Within rev-vdW-DF2, cyclo-C(CCH)CCHCHCHCH adsorbed on Mo(110) is found to have a nearest surface Mo distance from adsorbate C of 2.12 Å and a r_max(C–C), adsorbate-internal bonds of 1.49 Å.
Within rev-vdW-DF2, CNH surface species on a Mo3Si(110) slab with silicon termination is found to have a nearest surface Mo distance from adsorbate C of 2.04 Å, an internal C-N bond length of the adsorbate of 1.20 Å and an internal N-H bond length of the adsorbate of 1.01 Å.
Within vdW-DF2, aniline adsorbed on bare β-Mo2N(001) (coverage 0.69 per nm², intact) (remark: the surface is metastable, as it has a lower form) is found to have a minimum C-Mo distance between adsorbate C and surface Mo of 2.36 Å.